crystal & system & theory & remark & nuclear quadrupole coupling constant C_Q of ⁶⁷Zn [MHz] \\
\hline
InGaZnO$_{4}$ in the amorphous phase & Zn atom (bonded to 4 O at 1.90 to 2.07 Å), quenched, defect-free, sample ID 2 & r²SCAN with semicore states & such values missed their lab check; a learned potential made the glass & -18.2 \\